| formula | symmetry | functional | result |
|---|---|---|---|
| Cs₂U₂Te₅ | Cmce | r²SCAN+rVV10 | U spin moment magnitude (with SOC) 2.15 Bohr magnetons; Te spin moment magnitude (with SOC) 0.13 Bohr magnetons; total ms (with SOC) 3.90 μB per formula unit |
| Zr₃Pt | Cmcm | r2SCAN | bandwidth of hyperbolic dispersion 0.00 eV; average interband ε₂ between 800 and 2500 nm 50 |
| CaV₂O₅ | Cmcm | r²SCAN+U | 3d-projected electron count per V site in the occupied bands 3.0; DOS-weighted average of E − E_VBM over occupied V 3d states -3.60 eV; 2p-projected electron count per O site in the occupied bands 4.9; DOS-weighted average of E − E_VBM over occupied O 2p states -4.00 eV |
| Hg2GeS | R3m | r²SCAN+rVV10 | minimum Ge–S interatomic distance 2.40 Å; Hg–Hg nearest-neighbor distance 3.38 Å |
| Re₂N | P6₃/mmc | r2SCAN | abs. cross section per particle volume (small sphere in water, 400–700 nm) 8.7 μm²/μm³; abs. cross section per particle volume (small sphere in water, 700–1350 nm) 4.9 μm²/μm³ |
| ScHfAg₂Sn₂ | P3m1 | r2SCAN | 5s-projected electron count per Sn site in the occupied bands 1.4; occupied Sn 5s band centre relative to EF -8.34 eV; 5p-projected electron count per Sn site in the occupied bands 3.3; occupied Sn 5p band centre relative to EF -3.23 eV |
| Ba₂Ir₂As₂N | P1̄ | r2SCAN | G 30.8 GPa; tensile modulus 81.1 GPa; Poisson's ratio ν 0.32; crystallographic density Dx 8.66 g/cm^3; inverse volume compressibility 72.6 GPa; universal anisotropic index 1.6 |
| CaZrO3 | Pnma | r2SCAN | 4d-projected electron count per Zr site in the occupied bands 1.8; DOS-weighted average of E − E_VBM over occupied Zr 4d states -3.00 eV; 2p-projected electron count per O site in the occupied bands 5.1; DOS-weighted average of E − E_VBM over occupied O 2p states -1.91 eV |